r2SCAN meta-GGA run on Ta8Al2SiGe (#89) finished: average DOS within approximately ±0.4 eV of the Fermi level = 0.567 states/eV per atom, max. Γ phonon freq. (computed cell) = 469.6 cm⁻¹, formation energy referenced to the I422 phases of Ta4AlSi and Ta4AlGe = -3.064 meV/atom
rev-vdW-DF2 run on YRu2GeSi (#42) finished: average DOS within approximately ±0.4 eV of the Fermi level = 0.524 states/eV per atom
AM05 run on LaPd3Au2 (#191) finished: average DOS within approximately ±0.4 eV of the Fermi level = 0.432 states/eV per atom
HSE06 hybrid DFT run on HfCu3Se4 (P-43m) finished: average DOS within approximately ±0.4 eV of the Fermi level = 0.653 states/eV per atom
r2SCAN meta-GGA run on CrCu3TeSe3 (#160) finished: average DOS within approximately ±0.4 eV of the Fermi level = 0.413 states/eV per atom, spin polarisation near the Fermi level = 48.26 %, max. Γ phonon freq. (computed cell) = 317.7 cm⁻¹, maximum spin magnetic moment on a single atom = 1.992 μ_B, formation energy referenced to the P-43m phases of CrCu3Se4 and CrCu3Te4 = 0.902 meV/atom
r2SCAN meta-GGA run on Hf2NbIn (#65) finished: average DOS within approximately ±0.4 eV of the Fermi level = 0.928 states/eV per atom, max. Γ phonon freq. (computed cell) = 183.0 cm⁻¹
DFT-LDA run on ZrTaB4 (P6/mmm), 1 + 1 superlattice finished: average DOS within approximately ±0.4 eV of the Fermi level = 0.219 states/eV per atom
HSE06 hybrid DFT run on ZrVB4 (P6/mmm), 1 + 1 superlattice finished: average DOS within approximately ±0.4 eV of the Fermi level = 0.258 states/eV per atom